Calculated properties

formula, case, method, remark, energy barrier to migrate 10 Å from the most stable site [eV]
Rh atom dissolved interstitially in amorphous SiO₂, "q = 0, mean over supercells", DD-PBE0 on r²SCAN geometries, not checked against measurements; a learned potential made the glass, 0.97